Within MS0, Ta incorporated on the Nb sublattice in NbMo₄ [I4/m, tetragonal] (1 in 5) is found to have a near-Fermi-level density of states (DOS, window half-width ≈ 0.4 eV) of 0.507 states/eV per atom.

Sc6CuTe2 [P-62m] was studied in DFT (LDA), where its near-Fermi-level density of states (DOS, window half-width ≈ 0.4 eV) equals 1.177 states/eV per atom.